DFT results

| Crystal | Case | Theory | Remark | d(Cl–Hf) of the new bond in the product [angstrom] |
|---|---|---|---|---|
| non-crystalline HfF4 | ligand transfer F* + SiCl2(CH3)2 → Cl* + SiFCl(CH3)2, which hands Cl to a top Hf atom (originally bonded to 6 F), 1.39 nm² slab cell | r²SCAN+rVV10 | one site of one small amorphous model | 2.32 |